Simulation summary

formula & symmetry & method & largest principal Born charge of Ti [e] \\
\hline
orthorhombic Fe$_2$TiO$_5$ (iron(III) titanate) & Cmcm, #63 & derived from Berry phases for the Born charges (r²SCAN+U) & 6.44 \\